DFT results

monoclinic ordered Mg0.25Cd0.75O (space group Pm)
functional: PBEsol
mean atomic volume: 15.1 Å^3/atom